Simulation summary

| compound | space group | functional | hyperbolic window width [eV] | interband ε_2 averaged over 800–2500 nm |
|---|---|---|---|---|
| Pd10YSr | Pmmm | DFT (r2SCAN) | 0.00 | 38 |
| La2MgAu4Al3 | P-4m2 | DFT (r2SCAN) | 0.00 | 36 |
| Bi6Pd5 | Immm | DFT (r2SCAN) | 0.00 | 43 |
| In2Pd4Y3 | C2/m | DFT (r2SCAN) | 0.00 | 38 |
| Al4PdIrY2 | Amm2 | DFT (r2SCAN) | 0.00 | 28 |
| Au6Nb2Hf | R-3m | DFT (r2SCAN) | 0.00 | 37 |
| Al3Pt2Ca | P6/mmm | DFT (r2SCAN) | 0.00 | 52 |
| GaIrCaBa | R3m | r2SCAN+rVV10 | 0.00 | 36 |
| RuAcLa3 | C2/m | DFT (r2SCAN) | 0.00 | 43 |
| Ba2Ag2Zn3 | C2/m | DFT (r2SCAN) | 0.00 | 36 |
| LaBaB12 | P4/mmm | DFT (r2SCAN) | 0.00 | 3.1 |
| Au4GeBi5 | C2/m | r2SCAN+rVV10 | 0.00 | 68 |
| Ga2Zn3Ag3 | C2/m | DFT (r2SCAN) | 0.00 | 53 |
| Mo5Nb2Ta | I4/mmm | DFT (r2SCAN) | 0.00 | 33 |
| Al5Cu5La2 | Pmmm | DFT (r2SCAN) | 0.00 | 23 |
| Al3Ni2Ti3 | P-62m | DFT (r2SCAN) | 0.00 | 46 |